r2SCAN gives an In atom (with a share of the trapped electrons; neighbours O at 2.08, 2.16, 2.38 and 2.40 Å; nearest metal Ga at 2.76 Å; 1.81 Å from the defect) at an O vacancy (charge 0; the missing O was bonded to 2 In and 2 Ga; nearest metals Ga at 1.7 Å, In at 1.8 Å, In at 2.4 Å, Ga at 2.5 Å and In at 3.3 Å) in a-InGaZnO4 (low density, 5.53 g/cc) (remark: not checked against measurements; a learned potential made the glass; with the core hole its sign may differ) an In 1s binding energy shift without final-state effects, relative to the In average in the defect-free film of 0.25 eV and an initial-state chemical shift of the In 1s XPS binding energy from the same atom's defect-free value of -0.17 eV.
r2SCAN gives an In atom (bonded to 5 O and 1 H; to 6 O without the defect; 1.91 Å from the defect) at interstitial H (charge -1; as H on metal; nearest metals Zn at 1.7 Å, In at 1.9 Å, In at 2.6 Å, Zn at 2.7 Å and In at 3.0 Å) in amorphous oxide with a metal composition of In:Ga:Zn = 2:1:1 (remark: not checked against measurements; a learned potential made the glass; usually not the lowest form at this charge; without the cell's charged background, about 0.2 eV higher per unit of positive charge; with the core hole its sign may differ) an In 1s binding energy shift without final-state effects, relative to the In average in the defect-free film of 0.16 eV and an initial-state chemical shift of the In 1s XPS binding energy from the same atom's defect-free value of -0.06 eV.
r2SCAN predicts that an In atom (bonded to 6 O; 2.86 Å from the defect) at interstitial H (charge -1; as a hydroxyl; nearest metals Zn at 2.3 Å, Zn at 2.5 Å, In at 2.7 Å, In at 2.9 Å and In at 2.9 Å) in amorphous In-Zn-O with In:Zn = 2:1 (remark: not checked against measurements; a learned potential made the glass; it may ionize in a larger cell; metals trap two of the electrons, and in HSE06 such forms are almost never as stable as charge +1; includes a lasting rearrangement of the glass; without the cell's charged background, about 0.2 eV higher per unit of positive charge; with the core hole its sign may differ) has an In 1s binding energy shift without final-state effects, relative to the In average in the defect-free film of -0.03 eV and an initial-state chemical shift of the In 1s XPS binding energy from the same atom's defect-free value of 0.11 eV.
r2SCAN predicts that an In atom (bonded to 5 O; 2.57 Å from the defect) at interstitial H (charge +1; as a hydroxyl; nearest metals Zn at 2.3 Å, In at 2.6 Å, In at 2.7 Å, In at 2.8 Å and In at 2.9 Å) in amorphous In-Ga-Zn oxide (In:Ga:Zn = 5:1:3) (remark: not checked against measurements; a learned potential made the glass; without the cell's charged background, about 0.2 eV higher per unit of positive charge; with the core hole its sign may differ) has an In 1s binding energy shift without final-state effects, relative to the In average in the defect-free film of -0.04 eV and an initial-state chemical shift of the In 1s XPS binding energy from the same atom's defect-free value of 0.09 eV.
r2SCAN gives an In atom (with a share of the trapped electrons; neighbours O at 2.13, 2.25, 2.26 and 2.40 Å; nearest metal In at 2.89 Å; 1.94 Å from the defect) at an O vacancy holding one H (charge -1; as H on metal; the missing O was bonded to 3 In; nearest metals In at 1.9 Å, In at 2.0 Å, In at 2.4 Å, In at 2.7 Å and Zn at 4.0 Å) in amorphous In-Zn-O with In:Zn = 5:1 (remark: not checked against measurements; a learned potential made the glass; the structure isn't a minimum in HSE06; it may ionize in a larger cell; metals trap two of the electrons, and in HSE06 such forms are almost never as stable as charge +1; without the cell's charged background, about 0.2 eV higher per unit of positive charge; with the core hole its sign may differ) an In 1s binding energy shift without final-state effects, relative to the In average in the defect-free film of 0.34 eV and an initial-state chemical shift of the In 1s XPS binding energy from the same atom's defect-free value of 0.33 eV.
r2SCAN predicts that an In atom (bonded to 6 O; 3.64 Å from the defect) at interstitial H (charge -1; as H on metal; nearest metals In at 1.8 Å, Zn at 1.8 Å, In at 3.0 Å, Zn at 3.1 Å and Zn at 3.2 Å) in amorphous oxide with a metal composition of In:Ga:Zn = 2:1:2 (remark: not checked against measurements; a learned potential made the glass; usually not the lowest form at this charge; without the cell's charged background, about 0.2 eV higher per unit of positive charge; with the core hole its sign may differ) has an In 1s binding energy shift without final-state effects, relative to the In average in the defect-free film of -0.31 eV and an initial-state chemical shift of the In 1s XPS binding energy from the same atom's defect-free value of -0.29 eV.
r2SCAN gives an In atom (with a share of the trapped electrons; neighbours O at 2.15, 2.16 and 2.24 Å; nearest metal In at 2.87 Å; 3.95 Å from the defect) at interstitial H (charge -1; as a hydroxyl; nearest metals Zn at 2.5 Å, Zn at 2.6 Å, Ga at 2.9 Å, In at 3.4 Å and Ga at 3.5 Å) in amorphous oxide with a metal composition of In:Ga:Zn = 1:1:2 (remark: not checked against measurements; a learned potential made the glass; metals trap two of the electrons, and in HSE06 such forms are almost never as stable as charge +1; without the cell's charged background, about 0.2 eV higher per unit of positive charge; with the core hole its sign may differ) an In 1s binding energy shift without final-state effects, relative to the In average in the defect-free film of 0.32 eV and an initial-state chemical shift of the In 1s XPS binding energy from the same atom's defect-free value of 0.03 eV.
r2SCAN predicts that an In atom (bonded to 6 O; 3.93 Å from the defect) at an O vacancy (charge +2; the missing O was bonded to 2 In and 1 Ga; nearest metals In at 2.1 Å, In at 2.2 Å, Ga at 2.2 Å, In at 3.2 Å and In at 3.9 Å) in amorphous In-Ga-Zn oxide (In:Ga:Zn = 4:1:1) (remark: not checked against measurements; a learned potential made the glass; without the cell's charged background, about 0.2 eV higher per unit of positive charge; with the core hole its sign may differ) has an In 1s binding energy shift without final-state effects, relative to the In average in the defect-free film of 0.09 eV and an initial-state chemical shift of the In 1s XPS binding energy from the same atom's defect-free value of 0.47 eV.